First-principles data

## CdHg3I3Br5 (space group Pmm2), neutral Br(i) defect, 24-atom supercell
PBE+D3(BJ) results
largest atomic shift in the host crystal: 1.505 Å

## MoSSe (space group P63mc), two-dimensional structure, number of layers: 3
PBE+D3(BJ) results
remark: doubtful
E_vac − E_CBM: 3.6 eV

## hafnium zirconium nitride HfZrN2 (space group P4/mmm), (110)-oriented surface, d_slab = 11.3 Å
rVV10 results
remark: doubtful: it includes the strain energy of another functional's geometry
γ_surf: 1.6 J/m²

## Pb7S2Te5 (space group C2/m), neutral Pb interstitial, 42-atom cell
DFT-r2SCAN results
calculated electronic gap between occupied and empty levels: 0.088 eV

## Li2BiNbO6 (space group C2/m)
SevenNet-0 (machine-learned potential) results
heat of formation: -1.8 eV/atom

## TiAl (titanium monoaluminide) (space group P-6m2), (11-20)-oriented surface, d_slab = 10.1 Å
DFT-r2SCAN results
electronic DOS in a window of about ±0.2 eV centered on the Fermi energy: 0.697 states/eV per atom

## Ge3SSeTe (space group Cm), (010)-oriented surface, d_slab = 8.0 Å
DFT-r2SCAN results
ionization energy: 5.1 eV

## cubic perovskite potassium trifluoronickelate, Bi(Ni) defect, 1/6 substitution
LDA+U results
calculated widest band gap in the vicinity of the Fermi level: 3.377 eV
calculated electronic gap between occupied and empty levels: 0.000 eV
experiment: undoped KNiF3 (cubic perovskite, Pm-3m): band gap = 6.2 eV (approximate value)